Within r²SCAN+rVV10//rev-vdW-DF2, adsorbed SiH2Cl2 → adsorbed SiH2Cl + adsorbed Cl on Co/Si-terminated CoSi(100) bearing 1.3 iPr-amd ligands per nm² (1.56 nm² cell, iPr-amd: N,N'-diisopropylacetamidinate) (remark: the same calculation in rev-vdW-DF2 missed its lab check on clean surfaces' barriers; the barrier may be too high, as the path starts above the reactants' lowest state; the slab's lower magnetic state isn't used; the clean surface's value is doubtful; the clean surface's cell may differ in width) is found to have a change in apparent activation energy relative to the clean surface, both measured from the gas phase of -0.04 eV.
Within optB88-vdW//rev-vdW-DF2, the reaction Rh(PF3)* → Rh* + PF3* on Al/Rh-terminated RhAl(110) precovered with 7.9 P per nm² (lateral cell area: 1.01 nm²) (remark: the same calculation in rev-vdW-DF2 missed its lab check on clean surfaces' barriers; the layer has a lower arrangement that the search missed; the surface itself rearranges; counts from the reactant's rearranged layer; the top may be too high, as its layer is in a higher form than the reactant's; the search may have missed a lower arrangement of the layer; the barrier may be too low, as DFT didn't follow the whole path; it binds differently on the clean surface) is found to have a change in apparent activation energy relative to the clean surface, both measured from the gas phase of -0.46 eV.
Within optB88-vdW//rev-vdW-DF2, the reaction Mo((CH3)3CN)2(N(CH3)2)2* → Mo(CH3C(CH2)(CH3)N)((CH3)3CN)(N(CH3)2)2* + H* on Mo(110) precovered with 9.1 CO per nm² (1.75 nm² cell) (remark: the same calculation in rev-vdW-DF2 missed its lab check on clean surfaces' barriers; the barrier may be far too high, as the path may not begin at the reactant's lowest pose; it binds differently on the clean surface) is found to have a change in apparent activation energy relative to the clean surface, both measured from the gas phase of 4.06 eV.
Within r²SCAN+rVV10//rev-vdW-DF2, HCHO(ads) → CH2(ads) + O(ads) on Ru(0001) with 0.6 nm⁻² of preadsorbed para-cymene (1.59 nm² cell, cymene: p-cymene) (remark: the same calculation in rev-vdW-DF2 missed its lab check on clean surfaces' barriers; the clean surface's cell may differ in width) is found to have a change in apparent activation energy relative to the clean surface, both measured from the gas phase of 0.06 eV.